| Compound | System | Theory | Remark | Initial-state In 1s core-level binding energy shift relative to the In average in the defect-free film [eV] | Initial-state In 1s core-level shift (CLS) from the same atom's binding energy in the pristine structure [eV] |
|---|---|---|---|---|---|
| InGaZnO4 (amorphous, quench rate = 270 K/ps) | In atom (with a share of the trapped electrons; neighbours O at 2.11, 2.18 and 2.23 Å; nearest metal In at 2.80 Å; 3.6 Å from the defect) at interstitial H (charge -1; as a hydroxyl; nearest metals Ga at 2.3 Å, Ga at 2.8 Å, In at 3.3 Å, In at 3.3 Å and In at 3.6 Å) | DFT-r2SCAN | not checked against measurements; a learned potential made the glass; metals trap two of the electrons, and in HSE06 such forms are almost never as stable as charge +1; without the cell's charged background, about 0.2 eV higher per unit of positive charge; with the core hole its sign may differ | 0.00 | -0.20 |